First-principles data

crystal, space group, system, method, remark, result
Si, -, "Pt_Si–Te_Si, charge +1, spin 1/2, about Cs symmetry", DD-PBE0 on HSE06 geometries, -, integrated spin density summed over all Pt sites 0.21 electrons; integrated spin density summed over all Si sites 0.78 electrons; integrated spin density summed over all Te sites 0.01 electrons
"hydroxylated monoclinic-phase HfO2 (001), bridging OH density 7.6 per nm²", -, "ordered monolayer of the aminosilane C16H37NSi (O-H* + R-SiMe2(NMe2) → O-SiMe2R* + HNMe2, R = dodecyl), 2.53 molecules per nm², 2 per cell", optB88-vdW on rev-vdW-DF2 geometries, this kind of calculation missed its lab check; such changes were mostly too negative, coating-induced vacuum level shift without band bending -0.34 eV
clean (010) surface of β-Ga2O3, -, "surface Ga atom (bonded to H and 3 O; level with the adsorbate-free surface's top heavy atom) beside reacted trisilylamine (split into H8NSi3 (on Ga and O) and H (on Ga)), coverage 0.73 per nm²", HSE06 ΔSCF on r²SCAN+rVV10 geometries, "its lab check passed, but had no case like this; the surface is metastable, as it has a lower form; other products may be lower", EB(Ga 2p3/2) − EB(substrate Ga 2p3/2) 0.09 eV
"Ge(111), with one H on each top Ge atom", -, "etch step (*Ge)GeH3 + H(g) → *Ge• + GeH4(g) (H• breaking the last Ge-Ge back bond), 1.25 nm² cell", HSE06-D3(BJ)//r²SCAN+rVV10, not checked against measurements, "net reaction energy including product desorption, relative to the separated reactants -0.83 eV; energy of the adsorbed products relative to the separated reactants, before desorption -1.11 eV; reaction energy of the product desorption step 0.28 eV"
amorphous In-Ga-Zn oxide (In:Ga:Zn = 4:1:1), -, "In atom (neighbours O at 2.04, 2.08, 2.15, 2.17 and 2.19 Å; nearest metal Ga at 2.99 Å; 4.38 Å from the defect) at an O vacancy with one H 3.5 Å away (charge 0; as H on metal; the missing O was bonded to 2 In, 1 Ga and 1 Zn; the metals nearest to the vacant site are Zn at 1.9 Å, In at 1.9 Å, Zn at 2.7 Å, In at 2.7 Å and In at 3.5 Å)", LAK on r²SCAN geometries, a learned potential made the glass; it may ionize in a larger cell; this form is never the stable one in HSE06, s contribution to the local spin moment in the PAW sphere 0.002 electrons; spin-up minus spin-down p occupancy of the atom's PAW sphere 0.001 electrons; l = 2 spin population in the atom's PAW augmentation sphere 0.000 electrons
isolated Mg adatom at a close-packed step edge of Ir(100), -, -, transition-state theory on PBEsol with r²SCAN+rVV10's prefactor, the same calculation in r2SCAN+rVV10 missed its lab check on barriers, terrace hopping rate per path at 25 °C 150 s⁻¹; terrace hopping rate per path at 100 °C 19000 s⁻¹; terrace hopping rate per path at 250 °C 5e+06 s⁻¹; terrace hopping rate per path at 400 °C 1.1e+08 s⁻¹
the reactant complex of the gas-phase protolysis Ta(CH3O)4(NH2) + NH3 → Ta(CH3O)3(NH2)2 + CH3OH, -, singlet, ωB97M-V//ωB97X-D3(BJ), not checked against measurements, ΔH(298 K) relative to separated reactants -52.6 kJ mol⁻¹
C, "Fd-3m, #227", "H interstitial at the 30° Shockley partial dislocation, Burgers vector 1/6⟨112⟩, line along ⟨110⟩, glide plane (111), core structure: glide set, with its core atoms paired along the line, one defect per 10.1 Å of line", DFT (r2SCAN), -, "dNN(H), bulk, q = 0 1.13 angstrom; Löwdin atomic charge on H in the bulk (q = 0) 0.22 e; local magnetic moment of H in the bulk host, charge state 0 (Hirshfeld partitioning) 0.04 Bohr magnetons; defect-induced volume change upon relaxation in the bulk, charge 0 5.0 Å³"
Ti2N, P42/mnm, Bi on N's site, RPBE on r²SCAN geometries, not checked against measurements, "defect formation energy of dissolved Bi, chemical potentials set by bulk Bi and N2 10.06 eV"
reaction Ti(N(CH3)2)4* → Ti(N(CH3)2)3* + N(CH3)2* on Si/Ti-terminated Ti5Si3(0001), -, -, harmonic transition-state theory on rev-vdW-DF2, this method missed its lab check on barriers; the program warned about an electronic state, "log10(kf/s⁻¹) at 200 °C 6.0; log10(kf/s⁻¹) at 300 °C 7.0; log10(kf/s⁻¹) at 400 °C 7.7; log10 of the reverse rate constant in s⁻¹ at 300 °C, per site at unit coverages -4.2; log10 of the reaction probability per incident gas molecule at 300 °C 0.0"
quartz (O2Si), "P3221, #154", "Zr_Si–Zr_Si, charge +1, spin 1/2, about C1 symmetry, nucleus: O with 1 Si at 1.62 Å and 1 Zr at 1.90 Å, 2.51 Å from the atom with the most spin", DD-PBE0 on HSE06 geometries, -, ¹⁷O hyperfine coupling (Axx + Ayy + Azz)/3 -7.99 MHz; A_dip(¹⁷O) (A∥ = A_iso + 2A_dip) -6.32 MHz; eQV_zz/h at the ¹⁷O nucleus -2.83 MHz; Voronoi spin population of the atom 0.031 electrons
bare (10-10) surface of GaN, -, "ordered monolayer of the sulfonic acid C8H18O3S (R-SO3H → RSO3* + H*, R = octyl, H* on a surface anion)", optB88-vdW on rev-vdW-DF2 geometries, "not checked against measurements; a small difference, which magnifies errors", reaction energy per additional molecule as coverage goes from 2.43 to 3.04 nm⁻² (negative if favourable) -5.2 eV; reaction energy per additional molecule as coverage goes from 3.04 to 4.06 nm⁻² (negative if favourable) -3.5 eV
atomic P adsorbed on Al/Cu-terminated η2-CuAl(001) (axes b < c < a), -, -, r²SCAN+rVV10//rev-vdW-DF2, the same calculation in rev-vdW-DF2 missed its lab check, formation energy with PH3(g) and H2(g) as reference states -1.37 eV
AlN, -, "Ge_Al–Ge_Al, in its lowest form at each charge", hybrid DFT (HSE06), not checked against measurements, lowest eigenvalue of the elastic dipole tensor in charge state 0 (positive for lattice expansion) 6.4 eV; second-largest principal component of the elastic dipole tensor for charge state 0 (positive if the defect expands the lattice) 7.6 eV; maximum eigenvalue of the elastic dipole tensor Pij for q = 0 (positive = expansive) 19.5 eV
SiH2I2 on clean In0.5Ga0.5As(110), -, "coverage 0.69 per nm², intact", r²SCAN+rVV10, "this method missed its lab check; the alloy is an ordered stand-in; at best metastable, as a reacted form is lower in r2SCAN+rVV10", "E_slab+ads − E_slab − E_ads,free -0.85 eV"
AsGa, -, "Hf_Ga defect, charge 0, spin 1/2, about D2 symmetry, nucleus: Ga with 4 As at 2.44 to 2.46 Å, 4.06 Å from the atom with the most spin, mean of 4 alike", r²SCAN on HSE06 geometries, another electronic state than HSE06's, Voronoi spin population of the atom 0.010 electrons
In-Ga-O in the amorphous phase (In:Ga at. ratio 1:1), -, "O atom (bonded to 3 In and 1 Ga; to 2 In and 1 Ga without the defect; 3.84 Å from the defect) at interstitial H (charge -1; as a hydroxyl; nearest metals In at 2.4 Å, Ga at 2.6 Å, In at 2.8 Å, Ga at 3.1 Å and Ga at 3.3 Å)", DFT (r2SCAN), "not checked against measurements; a learned potential made the glass; metals trap two of the electrons, and in HSE06 such forms are almost never as stable as charge +1; without the cell's charged background, about 0.2 eV higher per unit of positive charge; with the core hole its sign may differ", initial-state contribution to the O 1s binding energy shift from the average over O atoms in the defect-free film 0.21 eV; initial-state ΔBE(O 1s) vs. the same atom without the defect 0.00 eV
the reaction Al(C2H5)(dmap)* → Al(C2H5)* + dmap* on Al-terminated Ni2Al3(10-11), -, dmap: 1-dimethylamino-2-propoxide, harmonic transition-state theory on optB88-vdW//rev-vdW-DF2, the same calculation in rev-vdW-DF2 missed its lab check on barriers; DFT didn't follow the whole path, "log10(kf/s⁻¹) at 200 °C 4.5; log10(kf/s⁻¹) at 300 °C 6.0; log10(kf/s⁻¹) at 400 °C 7.0; log10 of the reverse rate constant in s⁻¹ at 300 °C, per site at unit coverages 4.5"
cubic Y2O3, Ia-3, "Ge on Y's site next to interstitial O, charge +1, on the Y site with 6 O at 2.25 to 2.33 Å, atom: Y with 7 O at 2.18 to 2.69 Å, 2.7 Å from the defect", HSE06 ΔSCF on r²SCAN geometries, "such values missed their lab check, which had only other elements", Y 3d core-level shift relative to the same site in the perfect crystal 0.29 eV; Y 3d core-level shift with respect to the site-averaged pristine bulk value 0.27 eV
gas-phase formation of SiHI3 and CH4 from SiHI2CH3 and HI by protonolysis, -, -, ωB97X-D3(BJ), -, reacting Si-C bond length in reactant 1 1.85 angstrom; BO_Mayer(Si–C) of the reacting bond in reactant 1 1.16; Hirshfeld atomic charge on silicon in reactant 1 0.27 e; H–I interatomic distance for the bond undergoing reaction in the second reactant 1.61 angstrom; H–I Mayer bond order in the second reactant (reacting bond) 0.99
Co, Fm-3m, "interstitial S, ferromagnetic, most stable site, S next to 6 Co", RPBE, -, "smallest ħω of the three localized S modes in a rigid host lattice 52 meV; S vibrational energy ħω (middle of three modes, frozen host lattice) 52 meV; highest S vibrational frequency ħω in the rigid-lattice approximation 52 meV"
a-InGaZnO4 model prepared by cooling at 270 K/ps, -, "O atom (bonded to 2 In and 2 Ga; 3.29 Å from the defect) at an O vacancy holding one H (charge -1; as H on metal; the missing O was bonded to 1 In, 1 Ga and 2 Zn; nearest metals Ga at 1.7 Å, Zn at 1.9 Å, In at 2.1 Å, Zn at 2.2 Å and Zn at 3.4 Å)", HSE06 on r²SCAN geometries, "such values missed their lab check; a learned potential made the glass; metals trap two of the electrons, and in HSE06 such forms are almost never as stable as charge +1", oxygen-17 quadrupolar coupling C_Q 2.63 MHz
gas-phase ion-pair formation e⁻ + AsH(OiPr)2 → As(OiPr)2⁺ + H⁻ + e⁻, -, -, r²SCAN-D4//ωB97X-D3(BJ), not checked against measurements, thermodynamic threshold energy at 0 K 8.68 eV
transition state for diffusion of F into the N-terminated ε-TaN(10-11) surface, -, "1.2 F atoms/nm², between its most stable site on the surface and that up to 2.15 Å deep", rev-vdW-DF2, "rough, as the saddle is mainly a motion of other atoms; the saddle leads to a state with a displaced host atom", vibrational wavenumber of F in the frozen host (lower of two modes normal to the path) 482 cm-1; higher of the two F vibrational frequencies perpendicular to the path (host atoms fixed) 510 cm-1
"SiO2 on Si(001), 1.5% biaxial tensile strain", -, Si atom (bonded to 3 Si at 2.36 to 2.40 Å; 2.1 Å from the defect's centre; 3.4 Å into the Si from the interface) at a Si vacancy (charge 0; 2.1 Å into the Si from the interface) in a stack, HSE06 ΔSCF, atoms' shifts narrowly missed their lab check; one small model of the interface; atoms move off their sites; the frozen core made Si's shifts 12% too large in test molecules, Si 2p XPS chemical shift from the mean binding energy inside the defect-free silicon -0.41 eV
amorphous Ga-Zn oxide (Ga:Zn = 5:1), -, "O atom (bonded to 4 Ga; 3.08 Å from the defect) at an O vacancy holding one H (charge -1; as H on metal; the missing O was bonded to 3 Ga; nearest metals Ga at 1.6 Å, Ga at 1.7 Å, Ga at 2.1 Å, Ga at 3.2 Å and Ga at 3.6 Å)", DFT (r2SCAN), "not checked against measurements; a learned potential made the glass; metals trap two of the electrons; without the cell's charged background, about 0.2 eV higher per unit of positive charge; with the core hole its sign may differ", initial-state contribution to the O 1s binding energy shift from the average over O atoms in the defect-free film 0.74 eV; initial-state ΔBE(O 1s) vs. the same atom without the defect -0.10 eV
ordered Hf0.5Zr0.5O2, "Pc, #7", "Sc_Hf–Ti_Hf, polar orthorhombic phase, Hf and Zr in alternate (001) planes, charge 0, spin 1/2, about C1 symmetry, nucleus: O with 1 Ti at 1.86 Å, 1 Zr at 2.26 Å and 1 Hf at 2.41 Å, 2.4 Å from the atom with the most spin", r²SCAN on HSE06 geometries, "a lower, rearranged state exists; the sign means little, as η is near 1", eQV_zz/h at the ¹⁷O nucleus 2.50 MHz
ordered AlSb0.125As0.875, "F-43m, #216", "Cl_Sb defect, an ordered alloy", DFT (r2SCAN), -, number of unpaired electrons in the +2 charge state 0.0; number of unpaired electrons in the +1 charge state 1; number of unpaired electrons in the 0 charge state 0.0; μ_Cl in the PAW sphere at defect charge state q = +1 0.00 Bohr magnetons
the aqueous cleavage of the Si-O bond of Si(OSiH3)3-OSiH3 (a cluster model of SiO2) by H2F3⁻, -, "3 further explicit waters, etchant at 1 mol/L, associative path", r²SCAN-D4/SMD//B3LYP-D4, this method missed its lab check; the change with temperature is unreliable, log10 of the pseudo-first-order Eyring rate constant per bond in s⁻¹ at 80 °C and 1 mol/L etchant 3.4
amorphous SiOₓ with x = 1.5 (modelled as Si44O66), -, "reaction Si-O + NH3 → Si-NH2 + H-O of one molecule with one Si-O bond, at one 1.64 Å bond picked for a low transition state, with the attacked Si bonded to 3 O and 1 Si, and the leaving O to 2 Si at an angle of 141° to the bond", PBE0-D3(BJ) on r²SCAN+rVV10 geometries, "barely checked against measurements; the glass is a bond-switching model; probably about 0.2 eV too low, to judge by coupled cluster on molecules", ΔE‡ (relative to the separated gas molecule and glass) 0.58 eV; activation energy relative to the molecule's lowest-energy state next to the bond 1.07 eV
dissociation of Mo(NH2)(PF3)5* into Mo(PF3)5* and NH2* on Mo/N-terminated β-Mo2N(001), -, -, harmonic transition-state theory on r²SCAN+rVV10//rev-vdW-DF2, the same calculation in rev-vdW-DF2 missed its lab check on barriers; further bonds break past the saddle, "log10(kf/s⁻¹) at 200 °C 7.6; log10(kf/s⁻¹) at 300 °C 8.5; log10(kf/s⁻¹) at 400 °C 9.1; log10 of the reverse rate constant in s⁻¹ at 300 °C, per site at unit coverages -4.4"
As substituting for Si at the coincidence interface of C54 TiSi2(001) with N-terminated TiN(111), -, "substituting for Si 2.8 Å from the interface plane, one solute atom per 1.38 nm², matched at 7:19 surface cells, rotated by 4.2°, TiN strained by -3.1% and -3.6%, with a the shortest axis and c the longest", DFT (r2SCAN), "not checked against measurements; an idealized interface, with no sites tried inside the TiN", E_seg relative to a substitutional site in bulk TiSi2 (negative if bound) -0.24 eV